First-principles data

bare MgO (100) substrate, surface Mg atom (bonded to 5 O, and to O of the adsorbate; 0.1 Å above the adsorbate-free surface's top heavy atom; one of 2 alike) beside reacted acetic acid (split into C2H3O2 (on Mg) and H (on O)), coverage = 0.71/nm2 by PBEsol ΔSCF on r2SCAN+rVV10 geometries (remark: other products may be lower) -> Mg 2p3/2 CLS relative to the substrate component 0.64 eV
hydroxylated α-cristobalite SiO2(101) (single silanols, 4.9 OH/nm²), Mg atom (in Cl3HfMgO; bonded to O, and to 4 O of the surface) of the adsorbed product of the step Mg-O-H* + HfCl4 → Mg-O-HfCl3* + HCl (earlier: MgCp2 binds at O-H and loses Cp as CpH, then H2O replaces the grafted group's Cp with OH, releasing CpH), coverage = 0.61/nm2 by HSE06 ΔSCF on r2SCAN+rVV10 geometries (remark: not checked against measurements; the product may have lower forms) -> core-level Mg 2p3/2 binding-energy shift (relative to Mg bonded to 10 C in gaseous MgCp2) -0.02 eV